compound, symmetry, functional, result, expt.
orthorhombic intermetallic Nd11Rh4Cd9, Cmmm, r2SCAN meta-GGA, bulk modulus B 60 GPa, -
pyrite-type PbO2, Pa-3, HSE06 hybrid DFT, calculated Eg 0.0 eV, "PbO2 (β, P42/mnm): optical gap = 1.7 eV"